Computed values

hexagonal PdCo3 (space group P63/mmc), isolated Tb solute atom by r²SCAN -> Tb solution energy E_sol 0.67 eV, enthalpy of solution of Tb at saturation 4.27 eV, volume change per Tb solute atom 15.4 Å^3